DFT results

Calculations on interstitial Y in amorphous TiN (relaxed from the largest voids, mean over sites) with PBEsol on r2SCAN geometries (remark: the same calculation in r2SCAN missed its lab check; a learned potential made the glass; an estimate, as the glass settled further at some sites; single hops understate the barrier to diffusion) yield an E_sol(TS) of the lowest-barrier hop, ref. bulk Y of 1.41 eV.
With RPBE on r2SCAN geometries, we obtain for interstitial Mo in amorphous Ta50Si20N30 (relaxed from the largest voids, mean over sites) (remark: the same calculation in r2SCAN missed its lab check; a learned potential made the glass; the glass settled further at some sites; a lower path may be missing; an estimate, as the glass settled further at some sites; single hops understate the barrier to diffusion) an E_sol(TS) of the lowest-barrier hop, ref. bulk Mo of 2.14 eV.
With RPBE on r2SCAN geometries, we obtain for interstitial Sn in amorphous Ni60Nb40 (relaxed from the largest voids, mean over sites) (remark: not checked against measurements; a learned potential made the glass; other atoms move most in some hops) an E_sol(TS) of the lowest-barrier hop, ref. bulk Sn of 1.87 eV.
With PBEsol on r2SCAN geometries, we obtain for interstitial K in amorphous Ru72B28 (relaxed from the largest voids, mean over sites) (remark: not checked against measurements; a learned potential made the glass; other atoms move most in some hops) an E_sol(TS) of the lowest-barrier hop, ref. bulk K of 7.27 eV.
With RPBE on r2SCAN geometries, we obtain for interstitial Y in amorphous Zr41Si11N48 (relaxed from the largest voids, mean over sites) (remark: the same calculation in r2SCAN missed its lab check; a learned potential made the glass; other atoms move most in some hops; an estimate, as the glass settled further at some sites; single hops understate the barrier to diffusion) an E_sol(TS) of the lowest-barrier hop, ref. bulk Y of 0.85 eV.